Calculated properties

Within PET-OMat-S (machine-learned potential), YRuCu (Imma) ((001) in-plane biaxial strain of +2%) is found to have a strain energy per atom of 6.357 meV/atom and an average in-plane normal stress (+ tensile, − compressive) of 2.836 GPa.

Tl2ZrCl4Br2 (C2/m) was studied in PET-OMAD-S (machine-learned potential), where its volume equals 29 Å^3/atom.

Measurements on MgSe (zinc blende, F-43m) find a band gap of 4.05 eV (300 K). NiAs-type magnesium selenide was studied in HSE06, where its calculated E_gap equals 3.4 eV.

Within LDA, Ti3VAl2N2 (P3m1) (remark: doubtful: it includes the strain energy of another functional's geometry) is found to have a formation energy per atom of -1.3 eV atom⁻¹.